Simulation summary

In diffusion in bulk Rh by DFT-PBEsol (remark: the same calculation in r2SCAN missed its lab check) => migration energy of the substitutional indium–rhodium vacancy complex 2.02 eV